compound & symmetry & system & method & remark & result \\
\hline
baddeleyite (ZrO$_2$) & - & $\mathrm{Si_{Zr}}$-$\mathrm{Ge_{Zr}}$, charge 0, atom: Ge with 5 O at 1.82 to 1.95 Å, part of the defect & r2SCAN ΔSCF & such values missed their lab check & Ge 2p core-level binding energy shift relative to substitutional Ge on the Zr site in charge state 0 0.02 eV; initial-state contribution to the Ge 2p core-level shift relative to substitutional Ge on the Zr site in charge state 0 -0.01 eV; final-state component of the Ge 2p CLS (vs. Ge_Zr with q = 0) 0.03 eV \\
cubic diamond (C) & - & $\mathrm{Va_{C}}$-$\mathrm{Al_{C}}$, charge -1, spin 1, about D3d symmetry, nucleus: C with 3 C at 1.51 to 1.52 Å and 1 Al at 2.02 Å, with the most spin, mean of 6 alike & DFT-HSE06 & - & A$_{iso}$(¹³C) 47.2 MHz; ¹³C anisotropic hyperfine parameter b (A∥ = a + 2b) 13.7 MHz; spin density integrated over the atom's Voronoi cell 0.238 electrons; s contribution to the site's PAW-sphere spin magnetisation 0.018 electrons; l = 1 component of the spin population in the atom's PAW sphere 0.149 electrons \\
Co & No. 194 & unsupported Ø 1.52 nm nanowire with [2-1-10] axial orientation, made, 43 atoms per period & DFT-PBEsol & this method missed its lab check on elements' work functions & electron work function 4.79 eV \\
Co in fcc Cu (at the Σ7 (321)[-111] STGB) & - & on Cu sites, solute coverage 4.18 atoms/nm² & LDA + Landauer transport & the same calculation in r2SCAN missed its lab check on pure metals' clean boundaries; the solute hardly binds there; the solute's site lies off the boundary plane; the functionals differ widely on the added resistance; what a magnetic solute adds depends strongly on the functional; may not be converged & excess specific resistance relative to the clean boundary 0.332 fΩ m²; areal resistance 0.483 fΩ m²; average electron reflection coefficient 35.7 %; specific Landauer conductance (per unit area) 0.7382 ×10¹⁵ S/m² \\
rutile SnO$_2$ & - & $\mathrm{Co_{Sn}}$, charge 0, spin 1/2, about D2h symmetry, nucleus: Sn with 6 O at 2.06 to 2.07 Å, 5.85 Å from the atom with the most spin, mean of 4 alike & PBEsol on HSE06 geometries & - & spin density integrated over the atom's Voronoi cell 0.000 electrons \\
(011) twin-boundary diffusion of interstitial O in C54 TiSi$_2$ & - & taking a as the shortest and c as the longest cell axis & RPBE & not checked against measurements & E$_m$ along [100] 0.97 eV; E$_m$ along [01-1] 0.64 eV; lowest-direction migration energy relative to bulk 0.29 eV; migration barrier in the easiest direction minus the bulk's, plus the segregation energy -0.43 eV \\
amorphous In-Zn oxide (In:Zn = 1:5) & - & O atom (bonded to 2 In and 2 Zn; 3.83 Å from the defect) at an O vacancy holding one H (charge -1; as H on metal; the missing O was bonded to 4 Zn; nearest metals Zn at 1.7 Å, Zn at 1.8 Å, Zn at 1.9 Å, Zn at 2.1 Å and Zn at 3.2 Å) & DFT-r2SCAN & such values missed their lab check; a learned potential made the glass; it may ionize in a larger cell; metals trap two of the electrons, and in HSE06 such forms are almost never as stable as charge +1 & ¹⁷O C_Q 2.60 MHz; EFG asymmetry parameter η 0.52 \\
bare monoclinic HfO2(-111) & - & Si atom (in CH3Cl2Si; bonded to C and 2 Cl, and to O of the surface) of reacted SiMeCl3 (split into CH3Cl2Si (on Hf and O) and Cl (on Hf)), coverage 0.76 per nm² & HSE06 ΔSCF on r2SCAN+rVV10 geometries & not checked against measurements; other products may be lower & core-level Si 2p3/2 binding-energy shift (relative to Si bonded to C and 3 Cl in gaseous SiMeCl3) -0.86 eV \\
a-InGaZnO (In:Ga:Zn = 2:1:1) & - & O atom (bonded to 2 In and 1 Zn; 3.66 Å from the defect) at interstitial H (charge -1; as a hydroxyl; nearest metals Zn at 2.6 Å, Ga at 2.7 Å, In at 2.7 Å, In at 2.7 Å and Zn at 3.1 Å) & HSE06 on r2SCAN geometries & such values missed their lab check; a learned potential made the glass; it may ionize in a larger cell; metals trap two of the electrons, and in HSE06 such forms are almost never as stable as charge +1 & ¹⁷O C_Q 6.20 MHz \\
a-InGaZnO (In:Ga:Zn = 1:1:2) & - & Ga atom (bonded to 4 O; 3.17 Å from the defect) at an O vacancy with one H 3.1 Å away (charge -1; as H on metal; the missing O was bonded to 2 Ga and 1 Zn; the metals nearest to the vacant site are In at 1.8 Å, Zn at 2.1 Å, Ga at 2.7 Å, In at 3.0 Å and Ga at 3.1 Å) & DFT-r2SCAN & not checked against measurements; a learned potential made the glass; it may ionize in a larger cell; metals trap two of the electrons, and in HSE06 such forms are almost never as stable as charge +1; without the cell's charged background, about 0.2 eV higher per unit of positive charge; with the core hole its sign may differ & initial-state ΔBE(Ga 1s) vs. the Ga mean in the defect-free film -0.21 eV; initial-state Ga 1s core-level binding energy shift relative to the same atom in the defect-free structure 0.28 eV \\
Hf$_{0.5}$Zr$_{0.5}$O$_2$ in the antipolar Pbca structure with a cation-site Sn doping level of 6.25% & - & Hf$_{15}$Zr$_{15}$Sn$_2$O$_{64}$ SQS supercell, one configuration, matched to the polar phase's (111) plane at +2% biaxial strain, own lowest-energy orientation & DFT-r2SCAN & not checked against measurements & energy relative to the polar o-phase (Pca2_1) film 10.5 meV per formula unit \\
HCOOH on clean GaN(10-10) & - & coverage 1.01 per nm², reacted: split into CHO2 (on Ga) and H (on N), 1 O-H bond opened & HSE06-D3//r2SCAN+rVV10 & not checked against measurements; other products may be lower & energy change on reactive adsorption of the gas-phase molecule (negative if exothermic) -3.24 eV \\
hydroxylated bixbyite In2O3(111), with 3.4 bridging OH per nm² & - & reaction O-H* + InEt2(hmds) → O-InEt2* + SiMe3(NHSiMe3) (first ligand exchange; hmds = bis(trimethylsilyl)amido), 1.78 nm² cell & r2SCAN+rVV10 & - & R(H-N) in the transition-state geometry, new bond 1.29 Å; R(In-O) in the transition-state geometry, new bond 2.17 Å; transition-state interatomic distance of the O–H bond broken in the reaction 1.28 Å; transition-state interatomic distance of the In–N bond broken in the reaction 2.28 Å; lower bound on ν$_{imag}$ at the transition state 1035 cm⁻¹ \\
beta-Ga$_2$O$_3$ & - & $\mathrm{Li_{Ga}}$-$\mathrm{Al_{Ga}}$, charge 0, spin 1, on the Ga site with 4 O at a mean 1.84 Å and the Ga site with 6 O at a mean 2.00 Å, about C1 symmetry, nucleus: Ga with 4 O at 1.81 to 1.89 Å, 1.89 Å from the atom with the most spin & PBEsol on HSE06 geometries & - & ⁶⁹Ga quadrupolar coupling constant C$_Q$ -20.5 MHz; spin density integrated over the atom's Voronoi cell -0.004 electrons \\
rock-salt AlN co-doped with 16.7 at.% Be and 16.7 at.% Si (cation basis) & - & fully relaxed Al$_{32}$Be$_8$Si$_8$N$_{48}$ supercell, one special quasi-random structure & r2SCAN+rVV10 & - & average effective coordination number of Al 5.9; d$_{mean}$(Al), bond length 1.998 Å; average effective coordination number of Si 5.9; d$_{mean}$(Si), bond length 1.910 Å; average effective coordination number of Be 3.9; d$_{mean}$(Be), bond length 1.847 Å \\
Mo$_2$C & No. 60 & gold diffusion by exchange with a vacancy, on the Mo site, paired with a V_Mo, axes a < c < b & PBEsol on r2SCAN geometries & not checked against measurements & impurity–vacancy binding energy (positive if attractive) 0.54 eV \\